TiAl3-type InPd₃ / vdW-DF2 / lowest q = 0 optical phonon frequency ν_opt (minus sign if imaginary): 104.0 cm⁻¹
intermetallic In₄LaY (F-43m) / HSE03 / lowest q = 0 optical phonon frequency ν_opt (minus sign if imaginary): 35.61 cm⁻¹
bismuth bromide BiBr₃ (C2/m) / vdW-DF2 / lowest q = 0 optical phonon frequency ν_opt (minus sign if imaginary): 30.98 cm⁻¹
lutetium copper silicide LuCuSi (P6₃mc), +1% (0001) biaxial strain / GGA-PBEsol / lowest q = 0 optical phonon frequency ν_opt (minus sign if imaginary): 106.2 cm⁻¹
Al₃NP₂ (Imm2), 5 GPa / GGA-PBEsol / lowest q = 0 optical phonon frequency ν_opt (minus sign if imaginary): 124.5 cm⁻¹
WAlO4 (C2/m), +3% shear strain between [100] and [010] / r2SCAN meta-GGA / lowest q = 0 optical phonon frequency ν_opt (minus sign if imaginary): 157.3 cm⁻¹
KAlO2 (P63/mmc) / DFT-LDA / lowest q = 0 optical phonon frequency ν_opt (minus sign if imaginary): 99.98 cm⁻¹ / one-third of the trace of the high-frequency dielectric tensor: 3.280 / mean long-wavelength refractive index: 1.811 / birefringence (ne − no): 0.028; vs expt.: KAlO2 (cubic, Fd-3m): refractive index = 1.603 (single crystal, at 589 nm)
CuAgCdSiTe4 (I-4) / PET-OMat-S (machine-learned potential) / lowest q = 0 optical phonon frequency ν_opt (minus sign if imaginary): 32.64 cm⁻¹